Calculated properties

1. Cs4 Li1 Na3 O8 Si2 [P1]: DFT (PBE) (remark: doubtful: the cell and its end members may not have kept one structure) alloy formation enthalpy from the P-1 parent compounds Cs<sub>2</sub>Li<sub>2</sub>SiO<sub>4</sub> and Cs<sub>2</sub>Na<sub>2</sub>SiO<sub>4</sub> 7.515 meV atom⁻¹